Computed values

| Compound | Symmetry | System | Method | DOS within ~0.2 eV of E$_F$ [states/eV per atom] |
|---|---|---|---|---|
| (101) MoIr$_5$Al$_4$ surface | No. 123 | 8.6 Å film | DFT-HSE06 | 0.317 |